At the vdW-DF-cx level, CoIrTa in P6₃/mmc shows a near-Fermi-level density of states (DOS, window half-width ≈ 0.2 eV) of 0.740 states/eV per atom. At the SCAN+rVV10 level, the (110) surface of Pd2AuBi in Fm-3m (9.3 Å film) (remark: doubtful) shows a near-Fermi-level density of states (DOS, window half-width ≈ 0.2 eV) of 0.452 states/eV per atom. According to PBEsol+U+SOC, SmNi2Sb2 in P4/nmm (remark: not the ground state) has a near-Fermi-level density of states (DOS, window half-width ≈ 0.2 eV) of 0.741 states/eV per atom, a largest on-site spin moment of 5.636 Bohr magnetons and a largest orbital moment magnitude on any atom of 1.804 Bohr magnetons. At the BEEF-vdW level, the (11-20) surface plane of TaZr₂SiC₄ in P3m1 (5.1 Å thick film) shows a near-Fermi-level density of states (DOS, window half-width ≈ 0.2 eV) of 0.371 states/eV per atom. At the PBEsol+D3 level, the (11-20) surface of InGa4Bi in P6/mmm (11.8 Å film) (remark: doubtful) shows a near-Fermi-level density of states (DOS, window half-width ≈ 0.2 eV) of 0.476 states/eV per atom. At the DFT-LDA level, the (100) surface plane of Au₃Pd₈ in C2/m (8.5 Å thick film) shows a near-Fermi-level density of states (DOS, window half-width ≈ 0.2 eV) of 1.563 states/eV per atom. According to GGA-PBEsol, the (110) surface plane of Pt₄Co₅ in I4/mmm (11.1 Å thick film) has a near-Fermi-level density of states (DOS, window half-width ≈ 0.2 eV) of 1.161 states/eV per atom, an electron spin polarization in an energy window around E_F of -59.78 % and a largest on-site spin moment of 1.942 Bohr magnetons. According to GGA-PBEsol, Ga₂Mn₂Sc₂C in C2/m has a near-Fermi-level density of states (DOS, window half-width ≈ 0.2 eV) of 0.597 states/eV per atom. According to WC, the (100) surface plane of HfCuP₂ in P4/nmm (10.6 Å thick film) has a near-Fermi-level density of states (DOS, window half-width ≈ 0.2 eV) of 0.345 states/eV per atom. According to WC, Mo₃W₅ in P4/mmm (remark: doubtful) has a near-Fermi-level density of states (DOS, window half-width ≈ 0.2 eV) of 0.476 states/eV per atom. At the r²SCAN-L level, Pd₂SrSi₂ in I4/mmm shows a near-Fermi-level density of states (DOS, window half-width ≈ 0.2 eV) of 0.572 states/eV per atom. According to r²SCAN, the (100) surface plane of CuNi₂Ti in Pmmn (8.3 Å thick film) has a near-Fermi-level density of states (DOS, window half-width ≈ 0.2 eV) of 0.625 states/eV per atom. At the HSE level, the (100) surface plane of Ni₃Ge in I4/mmm (5.4 Å thick film) shows a near-Fermi-level density of states (DOS, window half-width ≈ 0.2 eV) of 0.388 states/eV per atom. According to HISS, the (110) surface plane of Ti₂Te in I4/mmm (12.3 Å thick film) has a near-Fermi-level density of states (DOS, window half-width ≈ 0.2 eV) of 0.484 states/eV per atom. At the r²SCAN level, Au₂Nb₃ in I4/mmm shows a near-Fermi-level density of states (DOS, window half-width ≈ 0.2 eV) of 0.660 states/eV per atom. According to r²SCAN, the (100) surface plane of GaCo₄Mn₃ in I4/mmm (7.9 Å thick film) has a near-Fermi-level density of states (DOS, window half-width ≈ 0.2 eV) of 0.709 states/eV per atom, an electron spin polarization in an energy window around E_F of -1.22 % and a largest on-site spin moment of 3.606 Bohr magnetons.